[r²SCAN+rVV10] CuPt-ordered InAs0.5P0.5, (11-20) surface, In2AsP termination above In2AsP: outer atoms move out from slab middle (P) = 0.13 Å, outer atoms move out from slab middle (As) = 0.36 Å
[r²SCAN+U] Ca3Fe4V6O24 (space group No. 2), (001) surface, FeO2 termination above V: outer atoms move out from slab middle (Fe) = -0.40 Å
[r²SCAN+rVV10] Cs2SnI6 (space group No. 225), (110) surface, half a layer of I termination above Cs2SnI2: outer atoms move out from slab middle (I) = -0.02 Å
[r2SCAN] β-Na2ThF6, (10-11) surface, half a layer of F termination above F and NaF: outer atoms move out from slab middle (F) = -0.10 Å
[r2SCAN] Sc2CuAu3 (space group No. 99), (100) surface, half a layer of ScAu2 termination above ScCuAu: outer atoms move out from slab middle (Sc) = -0.14 Å
[r2SCAN] ordered NiGe0.125Si0.875 (space group No. 2), (01-1) surface, Ni termination above Si, Si and Ni: outer atoms move out from slab middle (Ni) = -0.40 Å
[r2SCAN] Bi2MgO4 (space group C2/m), (31-2) surface, ending in Bi over O: outer atoms move out from slab middle (Bi) = -0.12 Å
[r2SCAN] Ruddlesden–Popper Ba3Sn2O7, (112) surface, Ba (out of BaO) termination above O (out of BaO) and 2 O: outer atoms move out from slab middle (Ba) = -0.23 Å
[r2SCAN] BaAg2MgV2O8 (space group No. 147), (10-10) surface, AgO (out of AgVO2) termination above VO (out of AgVO2) and O: outer atoms move out from slab middle (Ag) = -0.28 Å, outer atoms move out from slab middle (O) = -0.03 Å
[r²SCAN+rVV10] NaLa6OsI12 (space group R-3), (11-20) surface, ending in I over I: outer atoms move out from slab middle (I) = -0.08 Å
[r²SCAN+rVV10] MnTe2S6 (space group No. 12), (20-1) surface, 2 S termination above S: outer atoms move out from slab middle (S) = 0.01 Å
[r2SCAN] CoNiSi4 (space group No. 123), (001) surface, half a layer of Ni termination above 2 Si: outer atoms move out from slab middle (Ni) = -0.24 Å
[r2SCAN] Cu2SiSeS2 (space group No. 44), (100) surface, Cu2SiSeS2 termination above Cu2SiSeS2: outer atoms move out from slab middle (Se) = 0.01 Å, outer atoms move out from slab middle (S) = 0.31 Å, outer atoms move out from slab middle (Si) = -0.64 Å, outer atoms move out from slab middle (Cu) = -0.63 Å
[r²SCAN+U] double perovskite Sr2NiMoO6 (space group No. 87), (100) surface, O termination above O: outer atoms move out from slab middle (O) = -0.17 Å
[r2SCAN] YCrS3 (space group No. 62), (121) surface, S (out of 3 S) termination above 2 S (out of 3 S) and S: outer atoms move out from slab middle (S) = -0.06 Å
[r2SCAN] AgHg2GaS4 (space group I-42m), (101) surface, ending in half a plane of Ag over S: outer atoms move out from slab middle (Ag) = -1.00 Å